Calculated properties

We ran r2SCAN on trigonal TiRuIr2Si5 (space group No. 156) and found that its DOS within ~0.2 eV of EF is 0.406 states/eV per atom.
We ran r²SCAN+rVV10 on Y3Te2Se2 (space group C2/m) and found that its DOS within ~0.2 eV of EF is 0.272 states/eV per atom.
We ran LDA on ZrSnSe2Te2 (space group P-3m1) and found that its DOS within ~0.2 eV of EF is 0.204 states/eV per atom.
When CrC (space group Fm-3m) (-1% biaxial strain in the (001) plane) is calculated with r2SCAN, the DOS within ~0.2 eV of EF is 0.437 states/eV per atom and the Fermi-surface average of vF is 2.802 10⁵ m/s.
When tetragonal TaMn2Ga (space group No. 123) is calculated with vdW-DF-cx, the DOS within ~0.2 eV of EF is 0.669 states/eV per atom, the Fermi-surface average of vF is 2.485 10⁵ m/s, the spin polarization ratio near the Fermi energy is -63.55 % and the largest single-site spin moment (m_max) is 1.233 μ_B.
We ran r²SCAN+rVV10 on cubic Nb6WSi (space group No. 200) and found that its DOS within ~0.2 eV of EF is 0.661 states/eV per atom.
We ran mBEEF on AuAg4Zn4 (space group I4/mmm) and found that its DOS within ~0.2 eV of EF is 0.271 states/eV per atom.
When tetragonal RuFe2ZnC (space group No. 123) (uniaxially strained by +2.4% along [001]) is calculated with WC, the DOS within ~0.2 eV of EF is 0.633 states/eV per atom, the spin polarization ratio near the Fermi energy is -57.21 %, the largest single-site spin moment (m_max) is 1.760 μ_B, the E(ε) − E(0) is 8.561 meV atom⁻¹ and the uniaxial tensile stress (negative in compression) is 10.28 GPa.
When monoclinic Ta2Nb2CN3 (space group No. 8) (uniaxial strain ∥ [100]: -3%, transverse dimensions constant) is calculated with MN12-L, the DOS within ~0.2 eV of EF is 0.286 states/eV per atom.
We ran r2SCAN on alpha-Hg (space group R-3m) (remark: doubtful: it relaxed to a cell whose proportions differ from the given one's by over 8%) and found that its DOS within ~0.2 eV of EF is 0.287 states/eV per atom and its Fermi-surface average of vF is 11.97 10⁵ m/s.
We ran AM05 on tetragonal Ni3Ga (space group No. 139) (uniaxially strained by +1.5% along [110]) (remark: doubtful: the average over energy may be far from the value at the Fermi level itself, and can even change the other way) and found that its DOS within ~0.2 eV of EF is 1.214 states/eV per atom.
When tetragonal Ti2IrRh5 (space group No. 139) is calculated with LDA, the DOS within ~0.2 eV of EF is 0.936 states/eV per atom.
When orthorhombic La4PdAg3 (space group No. 25) (+1.5% equibiaxial strain in (001)) is calculated with r2SCAN, the DOS within ~0.2 eV of EF is 0.906 states/eV per atom, the E(ε) − E(0) is 1.445 meV atom⁻¹ and the mean in-plane stress σ∥ (positive = tensile) is 0.667 GPa.
When Co3PtNi2 (space group P2/m) (+1.5% uniaxial strain along [010]) is calculated with HSE06, the DOS within ~0.2 eV of EF is 0.287 states/eV per atom, the spin polarization ratio near the Fermi energy is -30.44 % and the largest single-site spin moment (m_max) is 2.244 μ_B.
When Nb3W4Mo (space group P4/mmm) (-1% uniaxial strain along [110]) is calculated with r2SCAN, the DOS within ~0.2 eV of EF is 0.461 states/eV per atom, the E(ε) − E(0) is 1.276 meV atom⁻¹ and the uniaxial tensile stress (negative in compression) is -2.468 GPa.
When hexagonal NbRuSi (space group No. 189) (lattice parameters set to HfRuSi values) is calculated with r2SCAN, the DOS within ~0.2 eV of EF is 0.917 states/eV per atom.